Simulation summary

bare Cu(111), reaction SiH3(NiPr2) → C6H16NSi* + H* (by C-H scission; SiH3(NiPr2) = (diisopropylamino)silane) at a full inhibitor layer of butanethiol (bound by BuSH → C4H9S* + ½ H2; 6.1 per nm²), less one molecule per cell,, 1.48 nm² cell
functional: optB88-vdW//r²SCAN+rVV10
remark: not checked against measurements
transition-state energy referenced to the reactants at infinite separation: 2.28 eV
activation barrier from the adsorbed state: 3.03 eV
TS energy on the inhibited surface relative to that on the uninhibited surface, each at its best site: 1.85 eV

α-cristobalite SiO2(101) with 4.9 single silanols per nm², HfCl4 adsorbed, 1.63 nm² cell
functional: transition-state theory on optB88-vdW//r²SCAN+rVV10
remark: not checked against measurements
kB T² d ln k_des/dT for molecular desorption at 250 °C: 1.04 eV
log10 of the molecular desorption rate constant in s⁻¹ at 150 °C: 5.5
log10 of the molecular desorption rate constant in s⁻¹ at 250 °C: 7.9
log10 of the molecular desorption rate constant in s⁻¹ at 350 °C: 9.5
log10 of the molecular desorption rate constant in s⁻¹ at 450 °C: 10.6

interstitial H in amorphous In-Ga-Zn oxide (In:Ga:Zn = 2:1:3), mean over 5 sites with 1 In + 2 Zn around the hydroxyl's O
functional: HSE06
remark: a learned potential made the glass; not checked against measurements
Ea,min (single proton hop to another O, q = +1): 0.66 eV

an O vacancy with added NH near the interface of amorphous Al2O3 on amorphous In3GaZn2O8, 0.4 Å into the amorphous In3GaZn2O8 from interface 1
functional: r2SCAN
remark: one site in one model; this method missed its lab check
nitrogen-hydrogen bond length, charge state +3: 1.029 Å
nitrogen–hydrogen harmonic stretching wavenumber, charge state +3: 3293 cm^-1
fundamental N-H stretch frequency (anharmonic), charge state +3: 3121 cm^-1
harmonic N–deuterium stretch wavenumber, q = +3: 2406 cm^-1
N-D stretch frequency including anharmonicity, defect charge +3: 2314 cm^-1

iridium (No. 225), self-supporting film (orientation (110), thickness 1.09 nm), 8 atomic planes, ordered array of 9.5 F adatoms per nm² on the upper surface, at 300 K, current flow in the [1-10] direction
functional: RPBE on rescaled r²SCAN geometries
remark: not checked against measurements; functionals differ widely on its moments; for the clean film: a lower magnetic state may have been missed
ballistic conductance ratio G/G_clean (same crystallographic direction): 0.802

gas-phase silylation reaction TiI₄ + SiHCl₃ → Ti(SiCl₃)I₃ + HI
functional: CCSD(T)//ωB97X-D3(BJ)
remark: not checked against measurements
ΔrH(298 K): 153.8 kJ mol⁻¹

2H-WS₂ (space group P63/mmc) with P replacing 1.56% of the S atoms (5.7×10²⁰ cm⁻³), bulk layered structure, periodically repeated neutral impurities, r2SCAN+rVV10 lattice of the pure host, spin-orbit coupling not included
functional: TASK on r²SCAN+rVV10 geometries
remark: not checked against measurements
hole Fermi energy (Ev − EF) with the acceptors replaced by host atoms and their holes compensated by jellium: 0.371 eV

gas-phase ion-pair formation e⁻ + Mo(CO)(CNMe) → Mo(CO)⁺ + CNMe⁻ (as loosely held pieces) + e⁻, CNMe: methyl isocyanide
functional: ωB97M-V//ωB97X-D3(BJ)
remark: not checked against measurements; a ground state's spin is unsure
thermodynamic energy threshold E_thr at 0 K: 7.92 eV